Calculations on HfFeAl (Imma) with DFT-r2SCAN yield a reflectivity for light of wavelength 450 nm of 50 %, a reflectivity for light of wavelength 550 nm of 52 %, a reflectivity for light of wavelength 633 nm of 55 % and a reflectivity for light of wavelength 650 nm of 55 %.
With DFT-r2SCAN, we obtain for La2BC2 (C2/m) a centroid of the occupied C 2p PDOS (E$_F$ = 0) of -3.05 eV.
Calculations on V2O3F3 (P1) with r2SCAN+U yield an electron occupation of the 3d subshell per vanadium atom of 2.8, a normalized first moment of the occupied V 3d projected density of states about the VBM of -4.12 eV, an electron occupation of the 2p subshell per oxygen atom of 4.6, a normalized first moment of the occupied O 2p projected density of states about the VBM of -3.50 eV, an electron occupation of the 2p subshell per fluorine atom of 5.6 and a normalized first moment of the occupied F 2p projected density of states about the VBM of -4.51 eV.
With DFT-r2SCAN, we obtain for the 119Sn Mössbauer spectrum of half-Heusler TiNiSn (F-43m) a Sn Mössbauer isomer shift with respect to CaSnO$_3$ or SnO$_2$ of 1.50 mm/s and a quadrupole splitting ΔE$_Q$ of Sn of 0.00 mm/s.
Calculations on titanium tantalum niobium boride (TiTa$_2$NbB$_4$) (Pmm2) with DFT-r2SCAN yield a bulk modulus B of 273 GPa.
With DFT-r2SCAN, we obtain for calcium iridium copper germanide (Ca$_2$IrCu$_3$Ge$_4$) (P$\bar{4}$m2) an ε$_2$^inter(0.5 eV) of 48, an ε$_2$^inter(0.75 eV) of 33, an ε$_2$^inter(1 eV) of 36, an ε$_2$^inter(1.25 eV) of 36, an ε$_2$^inter(1.5 eV) of 22 and an ε$_2$^inter(2 eV) of 9.6.
Calculations on Y4ON3 (Pm-3m) with DFT-r2SCAN yield a d$_{NN}$(Y–N) of 2.43 Å and a d$_{NN}$(Y–O) of 2.43 Å.
With DFT-r2SCAN, we obtain for LiMg$_2$In$_3$ intermetallic (Cmmm) an electron occupation of the 5s subshell per indium atom of 1.4, a centroid of the occupied In 5s PDOS (E$_F$ = 0) of -5.40 eV, an electron occupation of the 5p subshell per indium atom of 2.7 and a centroid of the occupied In 5p PDOS (E$_F$ = 0) of -2.83 eV.
Calculations on sodium copper phosphide (Na$_3$Cu$_3$P$_2$) (R$\bar{3}$m) with DFT-r2SCAN yield an electron effective mass of 0.29 mₑ.
Calculations on Y$_6$SbP$_2$Te$_3$ (C2/m) with r2SCAN+rVV10 yield a bulk modulus B of 73 GPa.
Calculations on La$_8$Au$_2$In intermetallic (C2/m) with DFT-r2SCAN yield an EFG V$_{zz}$ (In) of -6.12 ×10²¹ V/m², a η$_Q$(In) of 0.28, a modulus of the indium nuclear quadrupole coupling e²Qq/h of 114 MHz and an In NQR frequency ν$_{NQR}$ (highest line) of 18.9 MHz.
With r2SCAN+rVV10, we obtain for cesium cadmium indium bromide (CsCdInBr$_6$) (P312) an average volume per atom of 38.3 Å3/atom.